Computed values

formula; symmetry; method; remark; largest spin moment on one atom [μB]
TiTaNb₂Co₈; P-4m2, tetragonal; DFT-LDA; doubtful; 0.003